Simulation summary

At the r²SCAN+rVV10 level, a surface Ge atom (bonded to 3 Ge, and to S of the adsorbate; 0.6 Å below the adsorbate-free surface's top heavy atom) beside intact adsorbed BuSH on pristine p(2×2)-reconstructed Ge(100) with buckled dimers (adsorbed at an areal density of 0.78/nm²) shows a shortest Ge–Ge bond length of 2.47 angstrom, a largest bond length d(Ge–Ge) of 2.58 angstrom and a Ge(surface)-S(adsorbate) bond distance of 2.47 angstrom.